Compound  Symmetry  Functional  Volume [Å³ per atom]
Fe2Rh6Al3Ga  I4mm  r2SCAN  13.3
TeSe7O18  R3  r2SCAN+D3(BJ)  13.0
MoW5Pt2  C2/m  MACE-MPA-0 (machine-learned potential)  15.8
HfAuCl6  P-1  rVV10  25.2